Benchmark for Nb2GaC (P63/mmc)

Density. Measurements give 7.73 g/cm³. Calculations give 8.041 g/cm³ with LDA.

Lattice constant c. In the lab it is 13.56 Å. Calculations give 13.33 Å with LDA.

Lattice constant a. In the lab it is 3.131 Å (Cr2AlC type) and 3.13 Å (H phase (Cr2AlC type)). Calculations give 3.094 Å with LDA.